compound, symmetry, case, method, mean surface energy γ [J/m²], energy of occupied surface states above the valence band maximum [eV], energy separation of unfilled surface states below the conduction-band bottom [eV], directionally averaged mean tensile surface stress f [N/m]
Cd2SnSiP4, I-4, "(001) surface plane, top layer a half layer of P, then CdSi and, on the other side, top layer a half layer of P, then CdSn", DFT-r2SCAN, 0.91, 0.34, 0.47, 1.2